Task: estimate the EAM (force field) result for Co3Cu5 (P4/mmm).
Answer: B0 132 GPa

Q: What does DFT (PBEsol) give for MgHg2ZnS4 (R3m)?
A: The B0 is 63 GPa.

Task: estimate the PET-OMat-S (machine-learned potential) result for MnAu9Cu2 (#123).
Answer: B0 133 GPa

Q: What does DFT (PBEsol) give for Cs2Rb2Mg4Sb3As (#107)?
A: The B0 is 20 GPa.

Task: estimate the EAM (force field) result for MgFePd6 (#123).
Answer: B0 157 GPa

Q: What does PET-OMat-S (machine-learned potential) give for Ta5C3As2 (#166)?
A: The B0 is 228 GPa.

Q: What does DFT (PBEsol) give for Ru2VO6 (#113)?
A: The B0 is 277 GPa.

Task: estimate the DFT (PBEsol) result for Y2AuZn3 (#99).
Answer: B0 77 GPa

Task: estimate the DFT (PBEsol) result for Mg2Cd3S5 (I-4m2) (on the lattice of Mg2Cd3Se5).
Answer: B0 31 GPa

Q: What does DFT-LDA give for Fe2PtAlC (#123) (remark: doubtful)?
A: The B0 is 245 GPa.

Task: estimate the rVV10 result for C12H18Cd2Cl4N6Te2 (P-1).
Answer: B0 14 GPa

Q: What does PET-OMat-S (machine-learned potential) give for Co3FeNi4 (#8)?
A: The B0 is 173 GPa.

Q: What does DFT (r2SCAN) give for Ti3Ni2Al (P4/mmm)?
A: The B0 is 144 GPa.

Q: What does PET-OMat-S (machine-learned potential) give for Co4CdIn3 (#123) (constrained to the Co4ZnIn3 lattice)?
A: The B0 is 165 GPa.

Q: What does DFT (r2SCAN) give for Ir2Sn (Pnma)?
A: The B0 is 235 GPa.

Q: What does MACE-MPA-0 (machine-learned potential) give for Co4Ru3Al (#8)?
A: The B0 is 223 GPa.